Calculated properties

reaction Ni(CH2CHCH2)(Cp)* + H* → Ni(CH2CHCH2)* + CpH* on Al-terminated NiAl(100) by rev-vdW-DF2 (remark: this method puts whole depositions too far uphill) → ΔEr (each adsorbed species calculated separately) -1.14 eV
the reaction AlH2(CH2CHCH2)* → AlH(CH2CHCH2)* + H* on Al-terminated Ni2Al3(10-11) by r²SCAN+rVV10//rev-vdW-DF2 (remark: this method puts whole depositions too far uphill) → ΔEr (each adsorbed species calculated separately) -0.19 eV
dried amorphous SiO2, with strained, exposed Si and 1.4 free OH per nm², reaction O-H* + Si2Cl6 → O-Si(SiCl3)Cl2* + HCl (first ligand exchange; SiCl3 = trichlorosilyl), 1.45 nm² cell by r²SCAN+rVV10 (remark: not checked against measurements; one patch of a glass that a learned potential made) → reaction energy with reactants and products at infinite separation -0.76 eV, energy change on going from infinitely separated reactants to surface-bound products, before any desorb -0.55 eV
borophosphosilicate glass with three B and two P to 14 Si (modelled as Si28B6P4O75), reaction P=O + H2 → P(H)-OH of one molecule with one P=O bond, lowest found in a search over such bonds by PBE0-D3(BJ) on r²SCAN+rVV10 geometries (remark: the same calculation in r2SCAN+rVV10 missed its lab check on reaction energies; the glass is a bond-switching model) → reaction energy relative to the gas-phase molecule and the pristine glass (negative = exothermic) 0.23 eV
the reaction H2O* → OH* + H* on Mo(110) precovered with 1.8 CH2CHCHCH2 per nm², 1.12 nm² cell by r²SCAN+rVV10//rev-vdW-DF2 (remark: not checked against measurements; the layer has a lower arrangement that the search missed) → ΔEr (each adsorbed species calculated separately) -1.74 eV
the reaction SiH2I2* → SiH2I* + I* on Ni/Si-terminated NiSi(111) precovered with 2.6 PF3 per nm², 1.16 nm² cell by r²SCAN+rVV10//rev-vdW-DF2 (remark: not checked against measurements; it may split as it lands) → ΔEr (each adsorbed species calculated separately) -1.78 eV
AlF + H → Al + HF (all species adsorbed on Rh(100)) by optB88-vdW//rev-vdW-DF2 (remark: this method puts whole depositions too far uphill) → ΔEr (each adsorbed species calculated separately) 2.13 eV
reaction Al(CH3CH(CH2)CH3)I* → AlI* + CH3CH(CH2)CH3* on Al/Cu-terminated θ-CuAl2(101) by rev-vdW-DF2 (remark: this method puts whole depositions too far uphill) → ΔEr (each adsorbed species calculated separately) 0.16 eV
the reaction AlBr* → Al* + Br* on Al-terminated D023-ZrAl3(110) by r²SCAN+rVV10//rev-vdW-DF2 (remark: this method puts whole depositions too far uphill) → ΔEr (each adsorbed species calculated separately) -0.34 eV
the reaction SiBrN(CH3)2* → SiN(CH3)2* + Br* on Si-terminated ZrSi2(021) (axes c < a < b) by rev-vdW-DF2 (remark: not checked against measurements) → ΔEr (each adsorbed species calculated separately) -0.86 eV
the reaction CoCl2* → CoCl* + Cl* on Co/Si-terminated CoSi(100) precovered with 5.1 I per nm², 1.17 nm² cell by optB88-vdW//rev-vdW-DF2 (remark: this method puts whole depositions too far uphill; the layer rearranges into a higher form than its reference, and a lower one may exist; the search may have missed a lower arrangement of the layer) → ΔEr (each adsorbed species calculated separately) -0.07 eV
RuF* dissociation to Ru* + F* at the Al/Ru-terminated RuAl(110) surface by optB88-vdW//rev-vdW-DF2 (remark: this method puts whole depositions too far uphill) → ΔEr (each adsorbed species calculated separately) 0.17 eV
hydroxylated rutile SnO2(110), with 4.7 terminal OH and 4.7 bridging OH per nm², reaction O-H* + Hf(NMe2)4 → O-Hf(NMe2)3* + HNMe2 (first ligand exchange), 1.29 nm² cell by RPBE//r²SCAN+rVV10 (remark: not checked against measurements; a structure isn't fully relaxed; charge probably enters the slab's conduction band, so it's sensitive to the k-mesh and method; sensitive to the slab's thickness) → reaction energy at the most stable site found, from separated reactants to separated products -0.38 eV
reaction NH* → H* + N* on Al/Co-terminated CoAl(110) precovered with 14.3 Al per nm², surface cell area 0.91 nm² by optB88-vdW//rev-vdW-DF2 (remark: not checked against measurements; the surface itself rearranges) → ΔEr (each adsorbed species calculated separately) -0.20 eV
4H-SiC(0001) with H on all other sites, reaction SiCl4(g) → SiCl3* + Cl* (dissociative adsorption) at two neighbouring top atoms (bare Si and bare Si), 0.98 nm² surface cell by HSE06-D3(BJ)//r²SCAN+rVV10 (remark: not checked against measurements; its electronic state is in doubt) → energy of the product relative to the separated reactants -3.21 eV
non-crystalline Na2Si2O5, reaction Na-O + NH3 → Na-NH2 + H-O of one molecule with one Na-O bond, attack at Na in 5-fold O coordination, breaking a typical 2.24 Å bond to O, which has 1 Si and 3 Na nearest neighbors and bond angles of 86°, 116° and 120° with that bond by r²SCAN on r²SCAN+rVV10 geometries (remark: the same calculation in r2SCAN+rVV10 missed its lab check on reaction energies; a learned potential made the glass; other bonds change too; the search is unsure in glasses with a metal; the attacked bond doesn't fully break; includes a lasting rearrangement of the glass) → reaction energy relative to the gas-phase molecule and the pristine glass (negative = exothermic) 1.50 eV
*SiF2 → *SiF + *F over Pt(111) by r²SCAN+rVV10//rev-vdW-DF2 (remark: not checked against measurements) → ΔEr (each adsorbed species calculated separately) 1.62 eV
reaction Hf(MeCp)N* → Hf(MeCp)* + N* on Hf/N-terminated HfN(100) by optB88-vdW//rev-vdW-DF2 (remark: this method puts whole depositions too far uphill) → ΔEr (each adsorbed species calculated separately) 2.45 eV
reaction TaCp2(NH)* → TaCp2* + NH* on N-terminated ε-TaN(10-11) by r²SCAN+rVV10//rev-vdW-DF2 (remark: this method puts whole depositions too far uphill) → ΔEr (each adsorbed species calculated separately) -0.41 eV
on Ir(100), the step SiHOC(CH3)(CHC(CH3)(O))(a) → acac(a) + SiH(a), acac: acetylacetonate by rev-vdW-DF2 (remark: not checked against measurements) → ΔEr (each adsorbed species calculated separately) -0.55 eV
β-Si3N4(10-10) with 4.5 NH2 and 4.5 NH per nm², etch step (*N)2SiF2 + HF(g) + HF(g) → (*N)SiF3 + *NH + HF(g) (HF breaking the Si-N back bond, with a second HF as the proton's relay; once the site has reacted with 1 HF), 1.32 nm² cell by HSE06-D3(BJ)//r²SCAN+rVV10 (remark: not checked against measurements) → ΔE_rxn with reactants and products at infinite separation -1.05 eV, final-state energy relative to the separated reactants (products still adsorbed) -1.55 eV, desorption energy E_des of the volatile product 0.50 eV
reaction Ti(CH3NCH2)(N(CH3)2)2(Cp)* → Ti(N(CH3)2)2(Cp)* + CH3NCH2* on Si/Ti-terminated C54-TiSi2(131) (axes a < b < c) by optB88-vdW//rev-vdW-DF2 (remark: this method puts whole depositions too far uphill; a bond is so stretched that an adsorbate may be little more than its pieces) → ΔEr (each adsorbed species calculated separately) -1.73 eV
surface reaction SiH3OCH3(a) → SiH2OCH3(a) + H(a) on the Si termination of HfSi(210) (unit cell axes b < c < a) by RPBE//rev-vdW-DF2 (remark: not checked against measurements) → ΔEr (each adsorbed species calculated separately) 0.04 eV
amorphous Nb2O5, reaction Nb-O + H2S → Nb-SH + H-O of one molecule with one Nb-O bond, at one 2.01 Å bond picked as typical, with the attacked Nb bonded to 5 O, and the leaving O to 2 Nb at an angle of 141° to the bond by r²SCAN+rVV10 (remark: this method missed its lab check on reaction energies; a learned potential made the glass; the search is unsure in glasses with a metal; the attacked bond doesn't fully break) → reaction energy relative to the gas-phase molecule and the pristine glass (negative = exothermic) 0.80 eV
a-Si:H (10% H, H12Si108 cell), reaction Si-H + HBr → Si-Br + H2 of one molecule with one Si-H bond, one selected 1.49 Å bond with a low TS, the attacked Si bonded to H at 1.49 Å and to Si at 2.32, 2.32 and 2.35 Å, the leaving H bonded to 1 Si by r²SCAN on r²SCAN+rVV10 geometries (remark: the same calculation in r2SCAN+rVV10 missed its lab check on reaction energies; a learned potential made the glass; some cells of the glass have a lower form) → reaction energy E_rxn (w.r.t. the isolated molecule and bare glass, by-product outgassed, negative if downhill) -0.18 eV
α-Al2O3(1-102) covered by 4.1 terminal OH and 4.1 bridging OH groups per nm², etch step *Al + *OH + HI(g) → *Al-I + H2O(g) (HI turning OH into H2O), 1.22 nm² surface cell by RPBE//r²SCAN+rVV10 (remark: not checked against measurements) → ΔE_rxn with reactants and products at infinite separation 0.19 eV, reaction energy from separated reactants to separated products at the most favorable site found -0.12 eV, final-state energy relative to the separated reactants (products still adsorbed) -0.62 eV
GaP(110), otherwise clean, reaction CH3* → CH2* + H* (decomposition of an adsorbed fragment; the group's H moves to a surface P atom that is three or more bonds from its site, and its C atom bonds to a surface Ga atom that is two bonds from its site) at two bonded surface atoms (Ga-CH3 and P-H), 1.25 nm² supercell by r²SCAN+rVV10 (remark: not checked against measurements) → energy of reaction 2.18 eV, reaction energy (to the product, at the best site found) 1.28 eV
reaction Al(C2H5)(hfac)* → Al(C2H5)* + hfac* on Al/Cu-terminated η2-CuAl(001) (axes b < c < a), hfac: hexafluoroacetylacetonate by optB88-vdW//rev-vdW-DF2 (remark: this method puts whole depositions too far uphill) → ΔEr (each adsorbed species calculated separately) 1.13 eV
bare GaP(110), reaction Mg (adatom) + Ga (top layer) → Mg (top layer) + Ga (adatom) (an adatom's exchange into the top layer), 1.25 nm² surface cell by rev-vdW-DF2//r²SCAN+rVV10 (remark: not checked against measurements) → reaction energy (negative = exothermic) -0.01 eV
surface-fluorinated bixbyite Y2O3(111) (F coverage: 3.1 atoms/nm²), ligand transfer F* + TiCl4 → Cl* + TiFCl3, which hands Cl to a top Y atom (originally bonded to 3 O and 3 F), 1.94 nm² surface cell by ωB97M-V//r²SCAN+rVV10 (remark: not checked against measurements; the ligand ends on another atom) → ΔE (separated reactants → separated products) -0.68 eV
elementary step MoCl5* → MoCl4* + Cl* on the Si-terminated (110) surface of Mo3Si at a preadsorbed Si coverage of 8.9 nm⁻², surface cell area 1.35 nm² by r²SCAN+rVV10//rev-vdW-DF2 (remark: this method puts whole depositions too far uphill; it may split as it lands) → ΔEr (each adsorbed species calculated separately) -0.63 eV
unmodified (10-10) surface of B4-type (wurtzite) ZnO, ligand transfer O* + SOBr2 → O-SOBr* + Br*, which hands Br to a top Zn atom (originally bonded to 3 O), 1.34 nm² surface cell by r²SCAN+rVV10 (remark: not checked against measurements; other bonds change too) → E(product) − E(separated reactants) -3.11 eV